DFT results

Hg₂CdO₂(SeO₄) (P-1)
functional: r2SCAN+SOC
valence spin splitting: 0.00 meV
valence spin splitting coefficient α: 0.00 eV Å
conduction spin splitting: 0.00 meV
conduction spin splitting coefficient α: 0.00 eV Å

C₁₀H₈N₆ (P2₁/c)
functional: r2SCAN+SOC
valence spin splitting: 0.00 meV
valence spin splitting coefficient α: 0.00 eV Å
conduction spin splitting: 0.00 meV
conduction spin splitting coefficient α: 0.00 eV Å

Hf₂Pt₂InSb (I-42d)
functional: r2SCAN+SOC
valence spin splitting: 0.00 meV
valence spin splitting coefficient α: 0.12 eV Å
conduction spin splitting: 9 meV
conduction spin splitting coefficient α: 0.23 eV Å

Ag₃BiS₃ (R3c)
functional: r2SCAN+SOC
valence spin splitting: 0.00 meV
valence spin splitting coefficient α: 0.09 eV Å
conduction spin splitting: 390 meV

Na4Ti5O12 (C2/m)
functional: r2SCAN+SOC
valence spin splitting: 0.00 meV
valence spin splitting coefficient α: 0.00 eV Å
conduction spin splitting: 0.00 meV
conduction spin splitting coefficient α: 0.00 eV Å

C₃Se₂Cl₄ (P2₁/m)
functional: r2SCAN+SOC
valence spin splitting: 0.00 meV
valence spin splitting coefficient α: 0.00 eV Å
conduction spin splitting: 0.00 meV
conduction spin splitting coefficient α: 0.00 eV Å

C₁₆H₁₀BrFO (P-1)
functional: r2SCAN+SOC
valence spin splitting: 0.00 meV
valence spin splitting coefficient α: 0.00 eV Å
conduction spin splitting: 0.00 meV
conduction spin splitting coefficient α: 0.00 eV Å

LuYO₂(O₂) (Cm)
functional: r2SCAN+SOC
valence spin splitting: 28 meV
valence spin splitting coefficient α: 0.11 eV Å
conduction spin splitting: 6 meV

BaSrMgSbP (Cmc2₁)
functional: r2SCAN+SOC
valence spin splitting: 9 meV
valence spin splitting coefficient α: 0.46 eV Å
conduction spin splitting: 0.00 meV
conduction spin splitting coefficient α: 0.10 eV Å

SrHfO3 (Pnma)
functional: r2SCAN+SOC
valence spin splitting: 0.00 meV
valence spin splitting coefficient α: 0.00 eV Å
conduction split off energy: 0.25 eV
conduction spin splitting: 0.00 meV
conduction spin splitting coefficient α: 0.00 eV Å

MgZn₂P₂ (P-3m1)
functional: r2SCAN+SOC
valence spin splitting: 0.00 meV
valence spin splitting coefficient α: 0.00 eV Å
conduction spin splitting: 0.00 meV
conduction spin splitting coefficient α: 0.00 eV Å

CsTl₂F₃ (Pmc2₁)
functional: r2SCAN+SOC
valence spin splitting: 3 meV
conduction spin splitting: 13 meV
conduction spin splitting coefficient α: 0.13 eV Å